Formula	Space group	Case	Functional	Remark	m$_e$* [m₀]
AlZnScO$_4$	R3m, #160	-2.4% equibiaxial strain in (0001)	PW91	-	0.43
Ti$_2$SrBaO$_6$	P4/mmm, #123	at 1.5 gigapascals	PBEsol+U	-	0.61
TiZr$_2$Pb$_3$O$_9$	Amm2, #38	at 6 gigapascals	r2SCAN	-	1.81
AuCa$_2$N	Fm$\bar{3}$m, #225	at 10 gigapascals	r2SCAN	-	0.15
Ga2AlPAs2	I-4m2	-1.2% biaxial strain in the (100) plane	PBEsol+D3(BJ)	-	0.35
TiSiO$_4$	P2/c, #13	at 4 gigapascals	PBEsol	doubtful	2.04
Al$_2$SeS	-	two-dimensional structure, +2% in-plane biaxial strain	r2SCAN	-	0.48
Nb$_2$Pb$_4$O$_9$	P$\bar{3}$m1, #164	at 2 gigapascals	SCAN	-	0.75